DFT results

With PBEsol, we obtain for a neutral carbon monovacancy in Ti$_{2}$CO (R$\bar{3}$m) (28-atom simulation cell) an electronic DOS in a window of about ±0.4 eV centered on the Fermi energy of 0.489 states/eV per atom.
As measured, NbN (phase not stated) has a work function of 3.92 eV. With PBE, we obtain for the WC-type NbN(11$\bar{2}$0) surface (8.9-Å-thick slab) a WF of 4.1 eV.
Calculations on a (110)-oriented film of PbSe (ca. 9 Å thick) with PBEsol yield a theoretical minimum direct band gap of 1.070 eV.
With PBE, we obtain for a two-dimensional crystal of Sb$_{4}$SeS$_{5}$ an E$_{mix}$ (reference: Sb$_{2}$Se$_{3}$ and Sb$_{2}$S$_{3}$ sheets of the same type) of 12.22 meV per atom.
With LDA, we obtain for a two-dimensional crystal of Al$_{2}$SeS (P6$_{3}$mc) (1 ML) an energy of cleavage of 0.1 J/m².
Calculations on Ge$_{2}$N$_{2}$O (Cc) with PBEsol (remark: doubtful) yield a formation energy of -0.6 eV per atom.
With r²SCAN, we obtain for MgHgZnTe$_{3}$ (P3m1) a theoretical energy gap of 0.8 eV.
With HSE06@PBE, we obtain for the GeSiO$_{4}$(001) surface (P2$_{1}$/c) (7.0-Å-thick slab) a theoretical minimum direct band gap of 4.830 eV.